formula; system; method; force on H at 2.05 fs (positive back toward the surface) [eV/Å]; force on H at 4.59 fs (positive back toward the surface) [eV/Å]; force on H at 8.18 fs (positive back toward the surface) [eV/Å]; force on H at 14.9 fs (positive back toward the surface) [eV/Å]; force on H at 49.8 fs (positive back toward the surface) [eV/Å]; force on H at 73.58 fs (positive back toward the surface) [eV/Å]
clean Si(100)-p(2×2) buckled-dimer surface after addition of 5.1 HCl per nm²; recoil ejection of H from the surface, PKA: H with 1 H–Si bond to the surface, depth from topmost atom: 0.81 Å, E_PKA = 3.906 eV, direction: outward normal, cell: 1.18 nm², temperature: 0 K, one trajectory; r2SCAN molecular dynamics; 2.79; 2.75; 1.22; 0.54; -0.08; -0.12